Computed values

SrBe2P2 (space group I4/mmm) by PET-OMat-S (machine-learned potential) -> formation energy per atom -0.73 eV atom⁻¹
Rb2CaCl4 (space group I4/mmm) by DFT (r2SCAN) -> formation energy per atom -2.47 eV atom⁻¹
Ba2Fe2OSe2F2 (space group I4/mmm) by DFT (r2SCAN) -> formation energy per atom -2.30 eV atom⁻¹
titanium niobium aluminum carbide (TiNb4AlC2) (space group P-6m2) by DFT (r2SCAN) -> formation energy per atom -0.50 eV atom⁻¹
Hf2InN (space group R3m) by mBEEF (remark: doubtful: it includes the strain energy of another functional's geometry) -> formation energy per atom -1.08 eV atom⁻¹
La-Sc-Ni-Al compound LaScNi2Al2 (space group P-3m1) by SOGGA -> formation energy per atom -0.47 eV atom⁻¹
Ag2SnH6 (space group P-3m1) by RPA@r2SCAN -> formation energy per atom 0.56 eV atom⁻¹
lithium cadmium tin telluride (Li2CdSnTe4) (space group I-42m) by DFT (r2SCAN) -> formation energy per atom -0.67 eV atom⁻¹
Hf-Ti-Rh compound Hf2TiRh (space group P4/mmm) by DFT (r2SCAN) -> formation energy per atom -0.45 eV atom⁻¹
Li2Ga2S2TeSe (space group C2) by DFT (r2SCAN) -> formation energy per atom -1.03 eV atom⁻¹
CaAgSeBr (space group R-3m) by rVV10 -> formation energy per atom -1.39 eV atom⁻¹
Al-Sc-Pd compound Al2ScPd3 (space group P4/mmm) by optB88-vdW (remark: doubtful: it includes the strain energy of another functional's geometry) -> formation energy per atom -0.86 eV atom⁻¹